Calculated properties

compound, symmetry, system, functional, remark, result
alpha-alumina, R-3c, "N–N defect pair (N_O–N_O), charge -1, spin 1/2, about C1 symmetry, nucleus: Al with 2 N at 1.84 to 1.99 Å and 4 O at 1.87 to 2.09 Å, 1.99 Å from the atom with the most spin", PBEsol on HSE06 geometries, "the sign means little, as η is near 1", quadrupole coupling constant C_Q(²⁷Al) -8.38 MHz
wurtzite AlN, P63mc, "interstitial Al, charge 0, spin 1/2, about Cs symmetry, nucleus: Al with 4 N at 1.89 to 2.12 Å and 1 Al at 2.48 Å, 3.0 Å from the atom with the most spin, mean of 2 alike", DD-PBE0 on HSE06 geometries, -, quadrupole coupling constant C_Q(²⁷Al) 12.3 MHz; ∫(ρ↑ − ρ↓) dV over the atom's Voronoi cell 0.077 electrons